Simulation summary

At the LDA level, the (10-10) surface of ReB2-type RuB2 [P63/mmc] (10.0 Å film) (remark: doubtful: it includes the strain energy of another functional's geometry) shows a surface energy of 2.76 J/m^2.